{"formula": "Li2AuSb", "sg": "F-43m", "xc": "DFT-r2SCAN", "formation energy [eV/atom]": -0.59}
{"formula": "Zn₂CaSb₂", "sg": "No. 164", "xc": "DFT-PBEsol", "formation energy [eV/atom]": -0.43}
{"formula": "AgInB4C4", "sg": "P2/m", "xc": "PET-MAD-S 1.6 (machine-learned potential)", "formation energy [eV/atom]": 0.21}
{"formula": "WTa₂Ge₆", "sg": "No. 21", "xc": "DFT-PBE", "formation energy [eV/atom]": -0.09}